Task: estimate the LAK on r2SCAN geometries result for an O atom (bonded to 2 Ga and 1 Zn at 1.84 to 2.04 Å) in low-density a-InGaZnO4 (ρ = 4.75 g/cm³) (defect-free quenched configuration #2) (remark: such values missed their lab check; a learned potential made the glass).
Answer: C_Q(¹⁷O) 5.10 MHz